First-principles data

With r2SCAN meta-GGA, we obtain for a defect pair of a cadmium-on-gallium substitution and an oxygen-on-phosphorus substitution in zinc-blende gallium monophosphide (charge -2, atom: Cd with 1 O at 2.32 Å, 3 P at 2.57 to 2.72 Å and 1 Ga at 2.79 Å, part of the defect) a ground-state q_Bader(Cd) of 0.70 e.